{"formula": "Y2Pt6B", "sg": "Fm-3m", "xc": "WC", "electronic density of states near the Fermi level (within about 0.2 eV) [states/eV per atom]": 0.638}
{"formula": "orthorhombic MnMoPtNi", "sg": "Pmmm", "xc": "GGA-PBEsol", "remark": "doubtful", "electronic density of states near the Fermi level (within about 0.2 eV) [states/eV per atom]": 0.791, "average Fermi velocity [10⁵ m/s]": 2.730, "spin polarisation of the electronic states near the Fermi level [%]": -24.68, "largest on-site spin moment [μB]": 2.001}
{"formula": "Nb4Ta3Mo2", "sg": "P-3m1", "case": "at 4 GPa", "xc": "HSEsol+SOC", "remark": "doubtful", "electronic density of states near the Fermi level (within about 0.2 eV) [states/eV per atom]": 0.812}
{"formula": "tetragonal La3ScPt4", "sg": "P4/mmm", "case": "lattice parameters set to Ca3ScPt4 values", "xc": "HSE03", "remark": "doubtful", "electronic density of states near the Fermi level (within about 0.2 eV) [states/eV per atom]": 0.614}
{"formula": "tetragonal Pt4Cu3Al", "sg": "I4/mmm", "case": "(001) biaxial strain, ε_∥ = +2%, ε_⊥ = 0", "xc": "OFR2", "electronic density of states near the Fermi level (within about 0.2 eV) [states/eV per atom]": 0.394}
{"formula": "Ti5Mg2", "sg": "C2/m", "case": "+2.25% uniaxial strain along [010], other dimensions held", "xc": "r²SCAN", "electronic density of states near the Fermi level (within about 0.2 eV) [states/eV per atom]": 1.257, "ΔE vs. the undeformed cell [meV atom⁻¹]": 2.449, "uniaxial stress (tension positive) [GPa]": 2.502}
{"formula": "hexagonal Ca3Au2AgTl3", "sg": "P-62m", "case": "(0001)-plane biaxial strain: +3%", "xc": "TM", "remark": "doubtful", "electronic density of states near the Fermi level (within about 0.2 eV) [states/eV per atom]": 0.567}
{"formula": "hexagonal ScNiGa", "sg": "P-62m", "xc": "BEEF-vdW", "electronic density of states near the Fermi level (within about 0.2 eV) [states/eV per atom]": 0.775}